Computed values

With r²SCAN, we obtain for BNaSe2 (C2/m, no. 12) a cell volume per atom of 26.6 Å3/atom.
With r²SCAN, we obtain for FeSi2U (Pnma, no. 62) a largest site-resolved magnetic moment of 2.08 μ_B, a net magnetization of 0.00 T, a Fermi-level spin polarization magnitude of 0.0 % and an E(lowest non-FM order) − E(FM) of -13 meV per magnetic atom.
With r²SCAN, we obtain for MnNa3S4 (P-421c, no. 114) a magnetization M of 0.00 μ_B/atom.
With r²SCAN, we obtain for Ge2Li4PtZn (R3m, no. 160) a ρ of 6.47 g/cm3, an atomisation energy per atom of 3.16 eV/atom and a density of states at the Fermi level of 0.24 per eV per atom.
Calculations on silver hexathiohypodiphosphate (Ag2PS3) (P-1, no. 2) with r²SCAN+D4 yield a ΔHf of -0.25 eV/atom.
With r²SCAN, we obtain for Li3TaS4 (P42/nmc) a cell volume per atom of 21.8 Å3/atom.
With HSE, we obtain for AgCs2I6In double perovskite a calculated minimum direct band gap of 0.17 eV.
With GGA-PBE, we obtain for Be4F8O5P2 (C2, no. 5) a ΔHf of -2.82 eV/atom.
Calculations on WTeS (R3m) with r²SCAN+D4 yield a calculated difference between the minimum direct gap and the fundamental band gap of the freestanding monolayer of 0.35 eV, a monolayer ionization potential of 5.14 eV, a vacuum level difference across the freestanding monolayer of 1.48 eV, a calculated Eg(monolayer) − Eg(bulk) of 0.53 eV and an areal magnetization of an isolated monolayer of 0 μB per nm².
Calculations on CeCsCuS3 (Cmcm, no. 63) with r²SCAN+rVV10 yield a ρ of 4.55 g/cm3, a decomposition energy (negative if stable) of -89 meV/atom and an atomisation energy per atom of 4.71 eV/atom.
Calculations on BiFSe2Sr (P4/nmm, no. 129) with r²SCAN+rVV10 yield a cell volume per atom of 24.9 Å3/atom.
Calculations on Co3Be7Si2 (I4/mmm) with r²SCAN yield a calculated bandgap of 0.00 eV.